First-principles data

When the V_O-2H complex in a-InGaO with In:Ga = 2:1 (mean over sites) is calculated with HSE06 hybrid DFT (remark: a learned potential made the glass; not checked against measurements; in r2SCAN it would probably ionise first at most sites), the minimum one-step diffusion barrier for H hopping between metal neighbors in the 0 charge state is 0.92 eV.
We ran r2SCAN meta-GGA on an O vacancy holding two H in amorphous In2O3 (mean over sites) (remark: a learned potential made the glass; not checked against measurements; in r2SCAN it would probably ionise first at some sites) and found that its smallest single-jump barrier from two H on metal atoms to one on a metal and one in an OH group in the 0 charge state is 1.20 eV and its minimum one-step diffusion barrier for H hopping between metal neighbors in the 0 charge state is 0.72 eV.